Calculated properties

With HSE06 hybrid DFT, we obtain for interstitial B near the interface of amorphous Al2O3 on amorphous InGa3Zn2O8 (1.4 Å into the amorphous InGa3Zn2O8 from interface 2, bonded to 4 O at charge +3, bonded to 1 Ga + 2 O at charge +1) (remark: one site in one model; the defect moves or rebonds away from this site) a net spin magnetic moment in charge state +1 of 0.00 μ_B, a nearest-neighbor distance of the B atom, to O, charge state +1 of 1.333 Å and a q_IAO(B), charge state +1 of 0.24 e.